{"formula": "Zr(NH3)F4", "sg": "P-1", "xc": "r2SCAN+rVV10", "hole effective mass at 14° from the normal to the bc plane [mₑ]": 1.1, "effective hole mass 19° away from the [1−1−1] direction [mₑ]": 4.4, "effective mass of holes at 17° to the b-axis [mₑ]": 6.0}